First-principles data

1. GaN, Cd-on-Ga substitution complexed with an O-on-N substitution, charge 0, atom: O with 3 Ga at 1.95 to 1.97 Å and 1 Cd at 2.28 Å, part of the defect: PBEsol ΔSCF on r²SCAN geometries (remark: such values missed their lab check) O 1s binding energy minus that of oxygen substituting for nitrogen in charge state +1 -0.74 eV
2. m-phase HfO2(010) film between TiN(001) contacts with 7.5 added oxygen atoms per square nanometer, O atom (bonded to 1 H at 0.99 Å, 1 Ti at 2.04 Å and 2 Hf at 2.25 to 2.51 Å; bonded to the added H; 2.2 Å into the monoclinic HfO2(010) from the electrode's outer plane) at interstitial H (2.1 Å into the monoclinic HfO2(010) from the electrode's outer plane) in a stack: r²SCAN ΔSCF (remark: atoms' shifts narrowly missed their lab check; one small model of the interface) O 1s core-level shift (CLS) referenced to the same atom in the defect-free cell 1.60 eV
3. (101) surface of α-cristobalite SiO2 with a single-silanol density of 4.9 nm⁻², O atom (in C12H29O4Zr; bonded to H, C and Zr; donating an H bond to O) of reacted Zr(OiPr)4 (turned into C12H29O4Zr (with H from the slab, on O)), coverage 0.61 per nm²: HSE06 ΔSCF on r²SCAN+rVV10 geometries (remark: not checked against measurements; other products may be lower) core-level O 1s binding-energy shift (relative to O bonded to C and Zr in gaseous Zr(OiPr)4) 2.10 eV
4. low-density amorphous InGaZnO4 (5.24 g/cm³), O atom (neighbours Ga at 1.85 Å (which has 4 O), In at 2.06 Å (4 O), In at 2.10 Å (4 O); 2.82 Å from the defect) at an O vacancy with one H 3.7 Å away (charge -1; as H on metal; the missing O was bonded to 1 In and 2 Zn; the metals nearest to the vacant site are In at 1.7 Å, Zn at 1.8 Å, Zn at 1.9 Å, Zn at 2.5 Å and Zn at 3.2 Å): HSE06 ΔSCF on r²SCAN geometries (remark: not checked against measurements; a learned potential made the glass; metals trap two of the electrons, and in HSE06 such forms are almost never as stable as charge +1; without the cell's charged background, about 0.2 eV higher per unit of positive charge) ΔBE(O 1s) relative to the O mean in the defect-free film 0.33 eV
5. Ge(111) with an overlayer of GeO2, O atom (bonded to 2 Ge at 1.72 to 1.79 Å with an angle of 138°; 3.4 Å from the defect's centre; 0.5 Å into the amorphous GeO2 from the interface) at a Ge dangling bond (backed by three Ge) (charge -1; 0.5 Å into the Ge from the interface) in a stack: PBEsol ΔSCF on HSE06 geometries (remark: atoms' shifts narrowly missed their lab check; one small model of the interface) O 1s core-level shift (CLS) referenced to the same atom in the defect-free cell -0.24 eV, O 1s core-level shift in the initial-state approximation, with respect to the same atom in the absence of the defect -0.24 eV, O 1s ΔBE, final-state part (with defect minus without, same atom) 0.00 eV
6. β-Si3N4(0001) slab terminated by 6.0 NH2 and 6.0 NH per square nanometer of surface, O atom (in a molecule with no bond to the surface; bonded to C and Hf) of intact adsorbed Hf(MeCp)2Me(OMe), coverage 0.67 per nm²: PBEsol ΔSCF on r²SCAN+rVV10 geometries (remark: not checked against measurements) core-level O 1s binding-energy shift (relative to O bonded to C and Hf in gaseous Hf(MeCp)2Me(OMe)) -1.11 eV
7. buckled-dimer Si0.5Ge0.5(100)p(2×2) surface without adsorbates, O atom (in OH; bonded to H, and to Si of the surface) of reacted H2O2 (split into OH (on Ge and Si) and OH (on Si)), coverage 0.82 per nm²: HSE06 ΔSCF on r²SCAN+rVV10 geometries (remark: not checked against measurements; one random arrangement of the alloy; other products may be lower) shift in oxygen 1s binding energy from that of oxygen bonded to hydrogen and oxygen in H2O2 vapor -3.84 eV
8. amorphous Ga-Zn-O with Ga:Zn = 1:2, O atom (neighbours Zn at 1.94 Å (which has 4 O), Ga at 1.95 Å (4 O), Zn at 1.99 Å (4 O), Zn at 2.06 Å (5 O); 3.65 Å from the defect) at interstitial H (charge -1; as H on metal; nearest metals Zn at 1.7 Å, Ga at 1.7 Å, Ga at 2.7 Å, Zn at 2.8 Å and Zn at 3.1 Å): LAK ΔSCF on r²SCAN geometries (remark: not checked against measurements; a learned potential made the glass; usually not the lowest form at this charge; without the cell's charged background, about 0.2 eV higher per unit of positive charge) ΔBE(O 1s) relative to the O mean in the defect-free film -0.35 eV
9. amorphous Ga-Zn oxide (Ga:Zn = 1:5), O atom (of a hydroxyl; neighbours Zn at 2.02 Å (which has 4 O), Zn at 2.10 Å (4 O), Zn at 2.10 Å (4 O); H at 0.968 Å; 0.97 Å from the defect) at an O vacancy holding two H (charge +2; as one H on metal and a hydroxyl; the missing O was bonded to 1 Ga and 3 Zn; nearest metals Ga at 1.8 Å, Zn at 1.9 Å, Zn at 2.5 Å, Ga at 3.2 Å and Zn at 3.2 Å): LAK ΔSCF on r²SCAN geometries (remark: a learned potential made the glass; without the cell's charged background, about 0.2 eV higher per unit of positive charge) ΔBE(O 1s) relative to the O mean in the defect-free film 2.27 eV
10. amorphous 3:2:1 indium-gallium-zinc oxide, O atom (neighbours Ga at 2.02 Å (which has 5 O), In at 2.09 Å (5 O), In at 2.12 Å (4 O), In at 2.35 Å (6 O)), defect-free, quenched sample 5: HSE06 ΔSCF on r²SCAN geometries (remark: not checked against measurements; a learned potential made the glass) ΔBE(O 1s) relative to the O mean in the defect-free film -0.10 eV
11. amorphous In-Ga oxide (In:Ga = 2:1), O atom (neighbours Ga at 1.93 Å (which has 5 O), In at 2.13 Å (5 O), In at 2.14 Å (5 O); 2.8 Å from the defect) at an O vacancy (charge 0; the missing O was bonded to 2 In and 1 Ga; nearest metals Ga at 1.7 Å, In at 1.9 Å, In at 2.4 Å, In at 3.0 Å and Ga at 3.1 Å): LAK ΔSCF on r²SCAN geometries (remark: not checked against measurements; a learned potential made the glass) ΔBE(O 1s) relative to the O mean in the defect-free film -0.27 eV
12. ZrSiO4 (space group I41/amd), P-on-Si substitution complexed with an O monovacancy, charge +1, atom: O with 1 P at 1.60 Å and 2 Zr at 2.28 Å, 1.6 Å from the defect: HSE06 ΔSCF on r²SCAN geometries (remark: such values missed their lab check) O 1s binding energy shift with respect to the pristine bulk 0.60 eV